Calculated properties

* Hf₃Ti₂NbN₆ (Amm2), +3.38% shear strain between [001] and [010]: DFT-PBE mean distance to the nearest neighbour 2.180 Å, shortest distance from N to its first shell of neighbours 2.157 Å, longest distance from N to its first shell of neighbours 2.276 Å
* Ru3Se4, sheet, on the lattice of Mo3Se4: PW91 density of states within about 0.2 eV of the Fermi level 0.780 states/eV per atom
* TaSbSe5 (Pm): MACE-MPA-0 (machine-learned potential) volume 38 Å³/atom
* SnNbO3 (Pm-3m): DFT-PBE volume 14 Å³/atom